Computed values

According to DFT (r2SCAN), Al$_{8}$Nb$_{3}$Ti (space group P4mm) has a ρ$_{calc}$ of 4.70 g/cm^3, an E$_{hull}$ (compound itself excluded from the hull) of 24 meV per atom, a cohesive energy E$_{c}$ of 4.83 eV atom⁻¹ and a N(E$_{F}$) of 0.20 per eV per atom.
According to DFT (r2SCAN), Pt$_{3}$TiZrY$_{3}$ (space group P$\bar{3}$1m) has a ρ$_{calc}$ of 9.56 g/cm^3, a cohesive energy E$_{c}$ of 5.97 eV atom⁻¹ and a N(E$_{F}$) of 0.851 per eV per atom.